According to rev-vdW-DF2, subsurface interstitial F under the Al/Ni-terminated NiAl(110) surface (1.4 F atoms/nm², most stable site up to 2.15 Å deep) has a F vib. freq. (fixed host, min. of 3 modes) of 214 cm⁻¹, a middle of the three vibrational frequencies of F (host atoms fixed) of 264 cm⁻¹ and a F vibrational frequency (highest of three modes, frozen lattice) of 394 cm⁻¹. At the r2SCAN molecular dynamics level, a recoiling Si atom in SiC (space group P63mc) (4H polytype, on one of the polytype's inequivalent sites, bonded to 4 C, 192-atom cell at 0 K, kicked about 3° off [10-10], 17° from pointing at a bonded neighbour, on a line that passes 0.5 Å from the C atom 1.8 Å ahead, one trajectory after a recoil of 24.8 eV) shows a recoil atom displacement after 3.45 fs of 0.44 angstrom, a recoil atom displacement after 5.19 fs of 0.64 angstrom, a recoil atom displacement after 8.02 fs of 0.88 angstrom, a recoil atom displacement after 10.78 fs of 1.04 angstrom, a recoil atom displacement after 16.79 fs of 1.27 angstrom and a recoil atom displacement after 24.45 fs of 1.46 angstrom. According to r2SCAN ΔSCF, the nearest metal to an H on metal at interstitial H (charge -1) in amorphous In-Ga oxide (In:Ga = 2:1) (remark: not checked against measurements; a learned potential made the glass; without the cell's charged background, about 0.2 eV higher per unit of positive charge; some sites include a lasting rearrangement of the glass; most sites probably have a lower form) has an avg. ΔBE(In 3d) (6 In sites, vs. mean In BE of the defect-free film) of -0.11 eV, an In 3d CLS (min. of 6 In sites, site BE minus average In BE in the defect-free film) of -0.68 eV and a ΔBE(In 3d) relative to the In mean in the defect-free film (max of 6 In sites) of 0.46 eV. According to HISS, a two-Si-backed N dangling-bond trap near the Si₄O₅N₂-on-Si(001) interface (4.6 Å into the amorphous Si4O5N2 from interface 2, total charge 0, reaction: N-H + H′2 → N-H′ + HH′) (remark: one path at one site in one model; not checked against measurements) has a reverse barrier of 3.38 eV. According to r2SCAN-D4//ωB97X-D3(BJ), the reactant complex of the gas-phase oxygen transfer MoOCl3 + CO → MoCl3 + CO2 (2S+1 = 2) (remark: not checked against measurements) has an enthalpy relative to the separated reactants at 298 K of -54.0 kJ/mol. At the transition-state theory on r2SCAN+rVV10 level, H2 adsorbed on a full inhibitor layer of (dimethylamino)trimethylsilane (bound by SiMe3(NMe2) + H* → SiC3H9* + C2H7N; 2.7 per nm²) on amorphous MoO3 with 4.1 OH per nm² (a model of molybdenum's native oxide) (1.46 nm² cell, gas at 10 Pa) (remark: this method missed its lab check on layers' densities and losses; one patch of a glass that a learned potential made) shows a log10 of the equilibrium fractional coverage by the intact molecule at 250 °C, ignoring reactions of -9.3. According to DFT-PBEsol, wurtzite Ga0.75Sc0.25N with Al on 25% of the cation sites (stress-free, one quasi-random Ga24Sc12Al12N48 cell) (remark: the same calculation in HSE06 missed its lab check) has a calculated energy band gap (counting any defect levels) of 2.82 eV. At the r2SCAN-D4//ωB97X-D3(BJ) level, the gas-phase dissociation HfMeF → HfF + CH3 (remark: not checked against measurements; the spin-orbit correction may lower a closed shell slightly too much) shows an energy required to break the bond at T = 0 K of 2.94 eV. At the r2SCAN with a full core hole level, an O atom (neighbours Ga at 1.78 Å (which has 4 O), Zn at 2.03 Å (4 O), In at 2.07 Å (4 O)) in underdense amorphous InGaZnO₄ of density 4.75 g/cm³ (quenched, defect-free, sample ID 3, 1 eV broadening applied, energy calibrant: measured ZnO peak) (remark: not checked against measurements; a learned potential made the glass) shows an O K-edge XANES peak height (absolute cross section, peak 1 of 3) of 0.75 Mb, an O K-edge absorption cross section at the 2nd of 3 peaks of 1.17 Mb and an O K-edge XAS peak height (absolute cross section, 3rd of 3 peaks) of 0.48 Mb. According to HSE06 ΔSCF on r2SCAN+rVV10 geometries, a surface O atom (bonded to Si, and to Hf of the adsorbate; 0.4 Å below the adsorbate-free surface's top heavy atom) beside the adsorbed product of the step Hf-O-H* + SiCl4 → Hf-O-SiCl3* + HCl (earlier: HfCl4 binds at O-H and loses Cl as HCl, then H2O replaces the grafted group's Cl with OH, releasing HCl (three times)) on (101)-oriented α-cristobalite SiO₂ with a single-silanol surface concentration of 4.9 × 10¹⁴ cm⁻² (coverage = 0.61/nm2) (remark: its lab check passed, but had no case like this; the product may have lower forms) has an O 1s core-level binding energy (CLBE, from the surface's pre-adsorption vacuum level, aligned to one measured peak) of 537.24 eV and an O 1s chemical shift referenced to the substrate's own O 1s line of -0.72 eV. According to rev-vdW-DF2, Mo(N(CH₃)₂)4* dissociation to Mo(CH₃NCH₂)(N(CH₃)₂)3* + H* on the Mo(110) slab with a pre-existing C adlayer of 9.1 atoms per nm² (1.75 nm² of surface per periodic cell) (remark: the layer has a lower arrangement that the search missed; the surface itself rearranges; counts from the reactant's rearranged layer; may include a further rebuilding of the surface) has a transition-state C–H bond length for the bond being broken of 1.59 angstrom, a ν_imag of the transition state (magnitude, slab frozen) of 943 cm⁻¹, a net Bader charge of the adsorbate at the transition state of -0.53 e and a ΔZPE‡ (forward) of -0.16 eV. At the r2SCAN+rVV10 level, wurtzite Al₀.₆₇Sc₀.₃₃N doped with 25% Ga on the cation sites (stress-free, Al₂₀Sc₁₆Ga₁₂N₄₈ SQS supercell, one configuration, monodomain) (remark: not checked against measurements) shows a piezoelectric tensor element e33 of 2.21 C/m², a piezoelectric tensor element e31 of -0.68 C/m², a piezoelectric tensor element e15 of -0.26 C/m² and a substrate-clamped piezoelectric coefficient (e31,f) of -1.99 C/m².